compound & symmetry & functional & volume [Å³/atom] \\
\hline
Cs2F12KMn3 & C2/c & r²SCAN+U & 16.6 \\